Calculated properties

MACE-MPA-0 (machine-learned potential) predicts that Bi2FeAlO6 [P4/mmm] has a GH of 88.59 GPa, an E_Hill of 217.9 GPa, an elastic tensor component C11 of 268.1 GPa, an elastic tensor component C12 of 56.82 GPa, an elastic tensor component C13 of 82.43 GPa and an elastic tensor component C33 of 231.1 GPa. PET-OMat-S (machine-learned potential) gives Mo3Cr3Sn2 [R32] a GH of 66.14 GPa, an E_Hill of 172.4 GPa, an elastic tensor component C11 of 209.5 GPa, an elastic tensor component C12 of 75.34 GPa, an elastic tensor component C13 of 131.5 GPa and an elastic tensor component C33 of 254.6 GPa.